Calculated properties

With PBEsol ΔSCF on r2SCAN+rVV10 geometries, we obtain for a surface Cu atom (bonded to 8 Cu, and to Al of the adsorbate; level with the adsorbate-free surface's top heavy atom; one of 3 alike) beside the adsorbed product of the step AlMe3 → AlMe2* + Me* on bare Cu(100) slab (θ = 0.99 nm⁻²) (remark: its lab check passed, but had no case like this; the product may have lower forms) a Cu 2p3/2 core-level binding energy relative to E_F (calibrated against one experimental peak) of 932.76 eV and a Cu 2p3/2 relative binding energy (substrate line set to zero) of -0.05 eV.